- VRu3Si2 (Cmcm), (132) surface: r2SCAN surface energy 2.0 J/m2
- NiMoO3 (P2_1/m): r2SCAN+U density 6.26 g/cm³, energy above competing phases 45 meV/atom, states at Fermi level 0.07 per eV per atom